Calculations on an ordered monolayer of the thiol C4H10S (R-SH → RS* + H*, R = butyl, H* on a surface anion) on bare tetragonal SrTiO3(001), SrO-ended (3.3 molecules per nm², 1 per cell) with r2SCAN+rVV10 on rev-vdW-DF2 geometries (remark: not checked against measurements) yield a reaction energy per molecule relative to the uncoated surface and gas-phase molecules (negative = favorable) of -1.75 eV. Calculations on an ordered monolayer of the phosphonic acid C12H11O3P (R-PO(OH)2 → RPO3H* + ½ H2, R = biphenyl-4-yl) on clean Al(111) (3.63 molecules per nm², 1 per cell) with r2SCAN+rVV10 on rev-vdW-DF2 geometries (remark: not checked against measurements; a thicker slab binds a little more weakly) yield a reaction energy per molecule relative to the uncoated surface and gas-phase molecules (negative = favorable) of -3.16 eV.